Formula & Symmetry & System & Functional & Result \\
\hline
CoFe7Hf4 & #189 & - & DFT (r2SCAN) & cell volume per atom 14.5 Å³ per atom \\
Bi2B6O9 & P321 & - & r²SCAN+rVV10 & calculated band-gap energy 0.87 eV \\
Y3BaSi2 & #2 & - & DFT (r2SCAN) & cell volume per atom 31.5 Å³ per atom \\
ZrReN2 & Pnma & (111) surface & DFT (PBEsol) & work function Φ 3.59 eV \\
ordered Sn0.5Ge0.25Si0.25 & #15 & - & DFT (r2SCAN) & ΔE_f 0.04 eV per atom \\
lithium gallium ditelluride & #33 & - & r²SCANh & net spin moment 0.00 μ_B/atom \\
Co2FeHf & #123 & - & DFT (r2SCAN) & crystallographic density D_x 10.71 g/cm3; energy relative to the most stable decomposition products 156 meV per atom; cohesive energy (E_coh) 5.28 eV per atom; electronic density of states at the Fermi level N(E_F) 0.54 per eV per atom \\
Al2ZnSrS5 & #19 & - & DFT (r2SCAN) & calculated band-gap energy 3.34 eV \\